r2SCAN+rVV10 with HSE06 band edges predicts that Hf (0001) deposited on scheelite-type CaMoO₄ (112) (remark: the interface didn't stay intact) has an Ec − EF at the interface of 0.49 eV.
dielectric-dependent PBE0 gives the Be₂Y₂O₅/GaN interface (remark: a learned potential made the glass) a calculated Eg (insulator) of 6.579 eV.
r2SCAN predicts that substitutional Sn on the Ge site at the NiGe(010)/Ge(001) interface (1.55×10¹⁴ cm⁻²) (remark: an idealized interface; this method failed its lab check) has an E(Ge site, interior of Ge) − E(main interface site) of 0.35 eV, an energy at the substitutional site in the seventh Ge atomic layer relative to the main interface site of 0.34 eV, an E(Ge site, 3rd atomic layer of Ge) − E(main interface site) of 0.28 eV, a dopant energy on the Ge lattice site in the second Ge atomic layer from the interface, relative to the primary interface site of 0.17 eV, a substitutional impurity energy in the first atomic plane of germanium, referenced to the principal interfacial site of 0.00 eV and a site energy for Ge-site substitution in the third atomic plane of NiGe (referenced to the main interfacial site) of 0.23 eV.
r2SCAN+rVV10 gives tetragonal InGaSb₂ (100) [zincblende (110)]/zinc-blende ZnTe (110) (remark: not checked against measurements) a valence band step from ZnTe to InGaSb₂ of 0.79 eV and a conduction band step from ZnTe to InGaSb₂ of -0.93 eV.
r2SCAN with HSE06 band edges predicts that a film of Y₂Au on AlGaN₂ (101̄0) (remark: this method failed its lab check) has an Ec − EF at the interface of 1.85 eV and an EF − Ev at the interface of 2.33 eV.
r2SCAN gives a film of NiSb₂ on c-BN (001) an interfacial energy of 5.05 J/m2.
r2SCAN with HSE06 band edges gives Mg3Zr on amorphous SiO2 (remark: a learned potential made the glass; doubtful) an EF − Ev at the interface of 5.888 eV.
r2SCAN+rVV10 with HSE06 band edges gives R-3 La4Ti3O12(10-14) on I4mm BaSrTi2O6(110) [perovskite (100)] a valence band step from BaSrTi₂O₆ to La₄Ti₃O₁₂ of -0.08 eV and a conduction band step from BaSrTi₂O₆ to La₄Ti₃O₁₂ of 1.11 eV.
r2SCAN with HSE06 band edges gives a film of Er₃Si₅ on BeTe (001) (remark: this method failed a lab check: a barrier's change between two contacts on one III–V crystal; this method failed a lab check: a barrier's change between two nitrides or other such compounds on Si or Ge; 4f levels left out) an Ec − EF at the interface of 2.00 eV and an EF − Ev at the interface of 0.41 eV.
r2SCAN+rVV10 predicts that R-3m SrSn2As2(0001) on I-42m Cu2WS4(001) (remark: this method failed a lab check: work of separation) has a work of separation per unit area of 0.31 J/m2.
r2SCAN predicts that LaRu2 on ZnO(000-1) has an interfacial energy of -4.23 J/m2.
r2SCAN+rVV10 with HSE06 band edges gives c-BN (100)/tetragonal Rb₂HgO₂ (001) a valence band step from Rb₂HgO₂ to BN of 0.52 eV and a conduction band step from Rb₂HgO₂ to BN of 2.92 eV.